Simulation summary

| crystal | symmetry | method | result |
|---|---|---|---|
| TlSrPS4 | Pnma | r²SCAN+rVV10 | average QTAIM charge of Tl 0.67 e; average QTAIM charge of Sr 1.57 e; average QTAIM charge of P 1.57 e; average QTAIM charge of S -0.95 e |
| Rb2RuTe3O12 | No. 166 | r2SCAN | modulus of the Ru atomic spin moment with SO coupling 1.14 μB |
| Tl2NpO2Cl4 | No. 12 | r²SCAN+rVV10 | electron effective mass for density of states calculations 8.4 m_0; conduction-band effective DOS at 300 K 6.2e+20 per cm³; gap to the next-higher conduction band in the same spin channel 0.02 eV; absolute energy difference between the majority- and minority-spin conduction band edges 0.46 eV; m*_DOS,h 23 m_0; effective density of states for holes at T = 300 K 2.7e+21 per cm³ |
| Li8Ti4O11 | No. 1 | r²SCAN+U shifted to the HSE06 gap | static index of refraction (electronic only) 2.29; high-frequency dielectric constant 5.25; refractive index n (λ = 589 nm) 2.26; long-wavelength birefringence 0.433; birefringence Δn at 589 nm 1.072; optical absorption edge at 1 μm⁻¹ (direct transitions only) 1.59 eV |
| CsThBS4 | No. 11 | r²SCAN+rVV10 | electron effective mass for density of states calculations 5.7 m_0; conduction-band effective DOS at 300 K 3.4e+20 per cm³; CB1–CB2 separation 0.18 eV; hole mass 1.1 m_0; m*_DOS,h 3.9 m_0; effective density of states for holes at T = 300 K 1.9e+20 per cm³ |
| CaCo2Mn4O12 | No. 1 | HSE06 | max abs(m) in Mn atomic spheres 2.63 μB |
| yttrium monoselenide | No. 187 | r2SCAN | magnetic moment at the Y site 0.32 μB |
| Mn2FeSn | No. 44 | r2SCAN | C44 74.8 GPa; C55 71.0 GPa; C66 85.4 GPa |
| Ca4P | No. 221 | r²SCAN+rVV10 | ratio of absorption cross-section to particle volume for a small sphere suspended in water at wavelengths of 400 to 700 nm 32 μm²/μm³; ratio of absorption cross-section to particle volume for a small sphere suspended in water at wavelengths of 700 to 1350 nm 12 μm²/μm³ |
| Sr2Ni5Ge4 | Fmmm | r2SCAN | absolute value of the nuclear quadrupole coupling constant of germanium 37.7 MHz; highest Ge NQR frequency 5.85 MHz |
| C6H4BO2Cl | No. 15 | r²SCAN+rVV10 | C44 1.1 GPa; C55 3.2 GPa; C66 2.2 GPa; C15 -0.7 GPa; C25 1.0 GPa; C35 -1.7 GPa |
| La5RuSn3 | No. 193 | r2SCAN | shortest La–Ru bond length 2.86 Å; shortest La–Sn bond length 3.42 Å |